| Formula | Space group | Case | Theory | Surface energy per unit area [J/m²] |
|---|---|---|---|---|
| Mg8InBi6 | R-3 | (11-23) surface | r2SCAN+rVV10 | 0.47 |